Computed values

When ordered In0.875Al0.125As0.75Sb0.25 (Pm) is calculated with r²SCAN+D3(BJ), the calculated bandgap is 0.00 eV.
When ordered In0.5Ga0.5AlO3 (R3) is calculated with DFT-PBEsol, the calculated bandgap is 3.20 eV.
We ran DFT-PBE on CdZnSeTe (R3m) and found that its calculated bandgap is 0.61 eV.
We ran hybrid DFT (HSE06) on GaCuAsCl (I212121) (remark: doubtful: the step to a band edge, which was taken from another method's bands, may not hold here) and found that its calculated bandgap is 1.22 eV.